{"formula": "Na3Mn2NiAs3", "sg": "P4/nmm", "xc": "DFT-r2SCAN", "energy of formation [eV/atom]": -0.6}
{"formula": "Fe3Sb2", "sg": "P-6m2", "xc": "DFT-r2SCAN", "volume [Å³/atom]": 17}
{"formula": "MnCr2O6", "sg": "Pnnm", "xc": "DFT-r2SCAN", "energy of formation [eV/atom]": -2.1}
{"formula": "NaCrCl3", "sg": "C222_1", "xc": "r2SCAN+U+rVV10", "energy of formation [eV/atom]": -1.6}